{"formula": "a 4-atom Mo cluster on hydroxylated monoclinic HfO2(-111), with 2.3 terminal OH and 2.3 bridging OH per nm²", "case": "lowest form found, unreacted with the surface", "xc": "HSE06+D3(BJ)//r²SCAN+rVV10", "remark": "the same calculation in r2SCAN+rVV10 missed its lab check; the intact adatom is only metastable; rests on an intact structure that is metastable against reacting with the surface", "island binding energy per atom with respect to well-separated adatoms (> 0 if bound) [eV]": 1.73}
{"formula": "adsorbed W2 cluster on fully passivated Si(100)-(2×1) with one Si–OH and one Si–H bond per dimer and every OH on the same side of the dimer row", "case": "lowest-energy motif found, surface reactions not excluded", "xc": "rev-vdW-DF2", "remark": "the same calculation in r2SCAN+rVV10 missed its lab check; may include a change of the surface itself; an atom lies within the surface; the lowest form lies wholly beneath the top layer; it reacts with the surface, and a lower structure may well be missing", "island binding energy per atom with respect to well-separated adatoms (> 0 if bound) [eV]": 0.34}